Calculated properties

formula, symmetry, case, functional, remark, result
MgMnSTe, P4/mmm, -, rVV10+SOC, not the ground state, DOS within ~0.2 eV of EF 0.389 states/eV per atom; maximum local spin moment 3.997 Bohr magnetons; maximum on-site orbital magnetic moment (absolute value) 0.029 Bohr magnetons
NiPd₅Co₄, "P2/m, No. 10", -, r2SCAN, -, DOS within ~0.2 eV of EF 0.861 states/eV per atom; spin polarisation near the Fermi level -68.18 %; maximum local spin moment 2.119 Bohr magnetons
MgAuY₂, "Fm3̄m, No. 225", under biaxial strain of -2% in the (111) plane, LDA, -, DOS within ~0.2 eV of EF 0.872 states/eV per atom; average band velocity magnitude at EF 3.282 10⁵ m/s
RuYPO, "P4/nmm, No. 129", under biaxial strain of +1% in the (001) plane, MS-B86bl, -, DOS within ~0.2 eV of EF 0.302 states/eV per atom
NbHf₂Se₃Te₃, "P3m1, No. 156", under biaxial strain of +2% in the (0001) plane, r2SCAN+rVV10, -, DOS within ~0.2 eV of EF 0.428 states/eV per atom; mean in-plane stress (negative in compression) 2.063 GPa
Al₄V₅, "I4/mmm, No. 139", -, MS-PBEl, -, DOS within ~0.2 eV of EF 0.530 states/eV per atom
V₂B, "I4/mcm, No. 140", pressure: 10 GPa, r2SCAN, -, DOS within ~0.2 eV of EF 0.548 states/eV per atom
Ag₃ZrS₄, "P4̄3m, No. 215", -, PBEsol, -, DOS within ~0.2 eV of EF 0.898 states/eV per atom; Hill shear modulus 10.25 GPa; isotropic Young's modulus in the Voigt–Reuss–Hill (VRH) scheme 27.28 GPa; elastic stiffness constant C11 60.10 GPa; elastic stiffness constant C12 10.28 GPa; elastic stiffness constant C44 5.10 GPa
LuLiSn2, P4/nmm, -, HSE06, -, DOS within ~0.2 eV of EF 0.444 states/eV per atom; Hill shear modulus 33.68 GPa; isotropic Young's modulus in the Voigt–Reuss–Hill (VRH) scheme 83.18 GPa; elastic stiffness constant C11 103.6 GPa; elastic stiffness constant C12 54.33 GPa; elastic stiffness constant C13 28.70 GPa
Ga₂CuS₄, "P3̄m1, No. 164", keeping the CrGa₂S₄ lattice, HSE06, -, DOS within ~0.2 eV of EF 0.357 states/eV per atom
A15 IrV₃, "Pm3̄n, No. 223", -, LDA, doubtful, DOS within ~0.2 eV of EF 0.738 states/eV per atom
Cu₄Au₅Pd, "Cmmm, No. 65", -, vdW-DF3-opt2, -, DOS within ~0.2 eV of EF 0.280 states/eV per atom
Co₄RhRu, "C2/m, No. 12", -, AM05, -, DOS within ~0.2 eV of EF 1.538 states/eV per atom; spin polarisation near the Fermi level -42.49 %; maximum local spin moment 1.882 Bohr magnetons
MnRb₂I₆, "Fm3̄m, No. 225", keeping the K₂MnI₆ lattice, HSE06, -, DOS within ~0.2 eV of EF 0.279 states/eV per atom; spin polarisation near the Fermi level 42.70 %; maximum local spin moment 4.039 Bohr magnetons
antiperovskite InLa₃N, -, +4.5% biaxial (001) strain at constant perpendicular cell length, r2SCAN, -, DOS within ~0.2 eV of EF 0.462 states/eV per atom; total energy per atom referenced to zero strain 50.90 meV per atom; mean in-plane stress (negative in compression) 6.091 GPa
Ca2NiAu3Ga4, P-4m2, +2.4% biaxial strain in the (100) plane, WC, -, DOS within ~0.2 eV of EF 0.474 states/eV per atom
Ga₂PdCo₂IrMn₂, "P4̄m2, No. 115", -, PBEsol, -, DOS within ~0.2 eV of EF 0.389 states/eV per atom; spin polarisation near the Fermi level 60.44 %; maximum local spin moment 3.124 Bohr magnetons
BaGeF, R-3m, -, vdW-DF-cx, -, DOS within ~0.2 eV of EF 0.118 states/eV per atom
W2Ru3Ni, Cm, -, HISS, -, DOS within ~0.2 eV of EF 0.629 states/eV per atom
CaAu4In2, I4/mmm, -2% biaxial strain in the (100) plane, TASK, -, DOS within ~0.2 eV of EF 0.245 states/eV per atom
W₅Nb₂, "R3̄m, No. 166", under biaxial strain of +1% in the (112̄0) plane, r2SCAN, -, DOS within ~0.2 eV of EF 0.391 states/eV per atom; total energy per atom referenced to zero strain 4.279 meV per atom; mean in-plane stress (negative in compression) 4.233 GPa
Al₃CuIr₃, "R3m, No. 160", under biaxial strain of -3.6% in the (101̄0) plane, PBEsol, -, DOS within ~0.2 eV of EF 0.580 states/eV per atom; total energy per atom referenced to zero strain 50.73 meV per atom; mean in-plane stress (negative in compression) -17.31 GPa
L12 AgCu₃, -, -, r2SCAN, -, DOS within ~0.2 eV of EF 0.325 states/eV per atom; average band velocity magnitude at EF 9.392 10⁵ m/s
InNiMg₅, "P4/mmm, No. 123", under biaxial strain of -1.5% in the (001) plane, HSE06, -, DOS within ~0.2 eV of EF 0.299 states/eV per atom